Simulation summary

When rhombohedral Ti₃Cr₂ intermetallic [R-3m, rhombohedral] is calculated with MACE-MPA-0 (machine-learned potential), the formation energy is 0.00 eV/atom.